Computed values

Ba2Te2SeS [P1], -2.4% biaxial strain in the (001) plane
functional: vdW-DF
mean in-plane normal stress in the tension-positive convention: -1.350 GPa

WRu₃Al₂ [P4/mmm, No. 123], +2% (100) biaxial strain
functional: PET-OMat-S (machine-learned potential)
mean in-plane normal stress in the tension-positive convention: 6.318 GPa

rhombohedral barium bismuth oxide [R3̄, No. 148], +2.25% (112̄0) biaxial strain
functional: hybrid DFT (HSE06)
mean in-plane normal stress in the tension-positive convention: 3.455 GPa

Pt2Cu5Ni [I4/mmm], +2% biaxial strain in the (100) plane, other dimensions held
functional: DFT-PBEsol
mean in-plane normal stress in the tension-positive convention: 8.282 GPa

silicon(IV) oxide [P2₁/c, No. 14], -1.5% (100) biaxial strain
functional: DFT (r2SCAN)
remark: doubtful: the cells may differ in a second way, such as a distortion that only some of them made, so their differences needn't come from the stated change
mean in-plane normal stress in the tension-positive convention: 0.134 GPa

BeHg3S4 [I-42m], +1% biaxial strain in the (001) plane, other dimensions held
functional: DFT (r2SCAN)
mean in-plane normal stress in the tension-positive convention: 1.381 GPa

Sn₆STe₅ [P3̄m1, No. 164], -4.5% (101̄0) biaxial strain
functional: hybrid DFT (HSE06)
mean in-plane normal stress in the tension-positive convention: -3.549 GPa

Ga2Al2As3Sb [C2], -2% biaxial strain in the (001) plane
functional: mBEEF
mean in-plane normal stress in the tension-positive convention: -2.825 GPa

InGaNAs [R3m, No. 160], -2% (0001) biaxial strain
functional: DFT-PBEsol
mean in-plane normal stress in the tension-positive convention: -3.082 GPa

CsH₂N [Cm, No. 8], (100) biaxial strain, ε∥ = +2%, ε⊥ = 0
functional: PET-MAD-S 1.6 (machine-learned potential)
remark: doubtful: it relaxed to a cell whose proportions differ from the given one's by over 8%
mean in-plane normal stress in the tension-positive convention: 0.671 GPa

Y3Rh2Ag [P4/mmm], +1.5% biaxial strain in the (001) plane
functional: WC
mean in-plane normal stress in the tension-positive convention: 1.671 GPa

IrPtSn₄ [P4/mmm, No. 123], +1.6% (001) biaxial strain
functional: r²SCAN+SOC
mean in-plane normal stress in the tension-positive convention: 2.461 GPa